Computed values

Task: estimate the r²SCAN result for Te on the P site (TeP) (site 1 of 2) in rhombohedral B7N5P2 (R3m, no. 160) (x_Te = 16.7%).
Answer: N(E) within ~0.4 eV of E_F 0.081 states/eV per atom

Task: estimate the SCAN+rVV10 result for Ta on the Ti site (TaTi) in cubic Ti2Rh6B (titanium rhodium boride) (Fm-3m, no. 225) (substituted fraction x = 1/8).
Answer: N(E) within ~0.4 eV of E_F 0.492 states/eV per atom